Compound & Symmetry & Case & Theory & Remark & Result \\
\hline
Cu$_2$InScO$_4$ & No. 12 & cell parameters taken from Cu$_2$InAlO$_4$ & HSE & - & computed E$_{gap}$ 2.89 eV \\
Nb$_2$PtPd & No. 123 & - & LDA & without LO-TO splitting & maximum zone-center phonon frequency (no LO-TO splitting) 254 cm⁻¹ \\